DFT results

CoMgO2 in P21/m, #11
functional: r²SCAN+U
theoretical energy gap: 3.0 eV

fluorite-type BaF2
functional: HSE
theoretical energy gap: 8.8 eV
experiment: band gap 10.5 eV

InZnAgTe3 in C2221, #20
functional: HSE
theoretical energy gap: 1.3 eV

CaGeB2O6 in R-3, #148
functional: HSE
theoretical energy gap: 6.7 eV

InTeS in Pc, #7
functional: HSE
theoretical energy gap: 0.4 eV

ordered MgTe0.75Se0.25 in P-4m2, #115
functional: HSE
theoretical energy gap: 3.0 eV

KPF6 in R-3, #148
functional: DD-r²SCANH
theoretical energy gap: 14.7 eV

CsLuCdTe3 in Cmcm
functional: HSE
theoretical energy gap: 2.2 eV